crystal	space group	system	theory	remark	formation energy [eV]
cubic MgCo	Fd-3m, No. 227	neutral Co vacancy (V_Co) (site 1 of 2), 24-atom cell, Co-rich	PET-OMat-S (machine-learned potential)	-	1.61
triclinic ZnGaAlSe3Te	P1, No. 1	neutral antisite Al on the Zn sublattice (Al_Zn), 35-atom cell, from the pure elements	DFT-LDA	doubtful: it includes the strain energy of another functional's geometry	0.79
IrPt2Ni3Al6	P4mm	neutral Pt vacancy (next to 8 Al, 1 Ni and 5 Pt), 48-atom cell, from the pure elements	optB86b-vdW	doubtful: it includes the strain energy of another functional's geometry	1.24
orthorhombic Li2MgI4	Cmmm, No. 65	neutral I vacancy (V_I) (5-fold site), 42-atom cell, from the pure elements	AM05	doubtful: it includes the strain energy of another functional's geometry	3.32
rhombohedral Sc4RuCu2Ga	R-3m, No. 166	neutral Ga vacancy (V_Ga), 32-atom cell, from the pure elements	HSE06 hybrid DFT	doubtful: it includes the strain energy of another functional's geometry	2.22
orthorhombic Pt5NiCu6	Immm, No. 71	neutral Pt vacancy (V_Pt) (site 3 of 3), 36-atom cell, from the pure elements	PET-OMat-S (machine-learned potential)	-	1.40
monoclinic ordered Sn1.5GeSi0.5N4	Cm, No. 8	neutral N vacancy (V_N) (site 6 of 6), 28-atom cell, from the pure elements	DFT-LDA	doubtful: it includes the strain energy of another functional's geometry	1.89
KPdH	Cmcm	neutral K vacancy, 36-atom cell, from the pure elements	MACE-MPA-0 (machine-learned potential)	-	1.64
orthorhombic ScPdAg	Cmcm, No. 63	neutral antisite Ag on the Pd sublattice (Ag_Pd), 36-atom cell, from the pure elements	r²SCAN+SOC	doubtful: it includes the strain energy of another functional's geometry	1.25
monoclinic Mn2Fe5Ni3	P2/m, No. 10	neutral Ni vacancy (V_Ni) (next to 8 Fe and 4 Ni), 40-atom cell, from the pure elements	BEEF-vdW	doubtful: it includes the strain energy of another functional's geometry	1.98
Sc5Ge2Te2	Cmce	neutral Sc-on-Ge antisite, 36-atom cell, from the pure elements	r²SCAN+D3(BJ)	-	3.88
CaNi4AsP2	P4/mmm	neutral As-on-P antisite, 32-atom cell, from the pure elements	r²SCAN+SOC	doubtful: it includes the strain energy of another functional's geometry	0.57
orthorhombic ordered In0.25Al0.75N	Amm2, No. 38	neutral Al self-interstitial (Al_i), 32-atom cell, from the pure elements	HSE06 hybrid DFT	doubtful: it includes the strain energy of another functional's geometry	6.28
monoclinic CaGaI3	C2/m, No. 12	neutral Ga vacancy (V_Ga), 30-atom cell, from the pure elements	MACE-MPA-0 (machine-learned potential)	-	0.34
hexagonal Mg3AlB8	P6/mmm, No. 191	neutral antisite Al on the Mg sublattice (Al_Mg) (site 1 of 2), 48-atom cell, from the pure elements	DFT (PBEsol)	-	-0.13
cubic MgGa3	Pm-3m, No. 221	neutral Mg vacancy (V_Mg), 32-atom cell, Ga-rich	r2SCAN meta-GGA	-	0.20
tetragonal ordered Hf0.5Ti0.5IrCoZn	P-4m2, No. 115	neutral Ir vacancy (V_Ir), 32-atom cell, from the pure elements	MACE-MPA-0 (machine-learned potential)	-	1.79
hexagonal Mg14NbBi	P-6m2, No. 187	neutral Mg vacancy (V_Mg) (next to 10 Mg and 2 Nb), 48-atom cell, from the pure elements	HSE06 hybrid DFT	doubtful: it includes the strain energy of another functional's geometry	1.34
rhombohedral Li2PdTeO6	R3, No. 146	neutral Pd vacancy (V_Pd), 40-atom cell, from the pure elements	SevenNet-0 (machine-learned potential)	-	4.54
trigonal Ba3ScFe2O9	P-3m1, No. 164	neutral Ba vacancy (V_Ba) (site 2 of 2), 30-atom cell, from the pure elements	r2SCAN meta-GGA	doubtful	9.06
TiNb3CN3	Pm-3m	neutral N vacancy, 32-atom cell, from the pure elements	r2SCAN meta-GGA	-	1.99
CaMg14Zr	P4/mmm	neutral Ca-on-Mg antisite (site 4 of 5), 32-atom cell, from the pure elements	r²SCAN-L	doubtful: it includes the strain energy of another functional's geometry	0.21
TaVMo8Si6	C2	neutral V-on-Si antisite (next to 8 Mo and 2 Si), 32-atom cell, from the pure elements	vdW-DF-cx	doubtful: it includes the strain energy of another functional's geometry	1.68
cubic Y4Si3	I-43d, No. 220	neutral Y vacancy (V_Y), 28-atom cell, Si-rich	vdW-DF	doubtful: it includes the strain energy of another functional's geometry	2.06
Hf2RuAl3	R-3m	neutral C interstitial, 24-atom cell, from the pure elements	HSE06 hybrid DFT	doubtful: it includes the strain energy of another functional's geometry	1.22
monoclinic ordered Sr0.5Ca0.5PbTe2	P2/m, No. 10	neutral Te vacancy (V_Te) (next to 1 Ca, 3 Pb and 2 Sr), 32-atom cell, from the pure elements	DFT (PBEsol)	-	2.75
orthorhombic YRhGe	Pnma, No. 62	neutral antisite Ge on the Rh sublattice (Ge_Rh), 24-atom cell, from the pure elements	DFT (PBEsol)	-	1.40
trigonal ordered Hf0.5Zr0.5SeTe	P-3m1, No. 164	neutral Zr vacancy (V_Zr), 48-atom cell, from the pure elements	HSE06+D3(BJ)	doubtful: it includes the strain energy of another functional's geometry	5.72
CaRhCoP2	I-4m2	neutral Co-on-Rh antisite, 25-atom cell, from the pure elements	MACE-MPA-0 (machine-learned potential)	-	0.20
trigonal ordered PtSe1.6Te0.4	P-3m1, No. 164	neutral Pt self-interstitial (Pt_i), 45-atom cell, from the pure elements	r²SCAN+D3(BJ)	-	1.31
tetragonal Y2Pd4ZnSi3	P-4m2, No. 115	neutral Si vacancy (V_Si) (5-fold site), 30-atom cell, from the pure elements	DFT (PBEsol)	-	1.80
monoclinic CaLu2Po4	P2/m, No. 10	neutral Po vacancy (V_Po) (5-fold site), 28-atom cell, from the pure elements	PET-MAD-S 1.6 (machine-learned potential)	-	4.13